DFT results

Within MACE-MPA-0+D3(BJ) (machine-learned potential), AlGe$_{2}$O$_{7}$Sc [C2] is found to have an atomic volume of 11.5 Å^3/atom.
Within rev-vdW-DF2, LuGaSn2 [P4/nmm] is found to have an average DOS within approximately ±0.2 eV of the Fermi level of 0.426 states/eV per atom.
CdCrRh2 [P4/mmm] was studied in HSE06 hybrid DFT (remark: doubtful: a missing or small moment may come from starting with too little spin, or none), where its average DOS within approximately ±0.2 eV of the Fermi level equals 0.570 states/eV per atom, its Hill shear modulus equals 93.80 GPa, its isotropic Young's modulus in the Voigt–Reuss–Hill (VRH) scheme equals 243.3 GPa, its C11 equals 377.4 GPa, its C12 equals 100.7 GPa and its C13 equals 139.9 GPa.
Cu$_{2}$NbO$_{6}$V [R3] (-4.5% uniaxial deformation along [0001], cell otherwise fixed) was studied in HSE06 hybrid DFT, where its calculated energy gap equals 1.82 eV.
BaSrBi4O12 [C2/m] (+0.8% biaxial strain in the (001) plane) was studied in PET-OMat-S (machine-learned potential), where its strain energy equals 0.543 meV atom⁻¹ and its average in-plane normal stress (+ tensile, − compressive) equals 0.646 GPa.
Within DFT (PBEsol), O$_{6}$Pb$_{2}$SnTi [R3m] is found to have an E$_{f}$ of -1.95 eV atom⁻¹.
Within r2SCAN meta-GGA, Ba$_{2}$BiSe$_{6}$Ti [R-3] (cell parameters taken from Sr$_{2}$TiBiSe$_{6}$) is found to have a mean nearest-neighbour distance of 2.696 Å and an average distance from the Ba site to its 6 nearest neighbors of 3.369 Å.
Within G0W0+BSE, Ge$_{2}$H$_{7}$NS [Cc] is found to have a binding energy of the lowest Q = 0 exciton of 0.624 eV, a lowest bright exciton energy of 4.544 eV and a refractive index at 589 nm including excitonic effects of 1.953.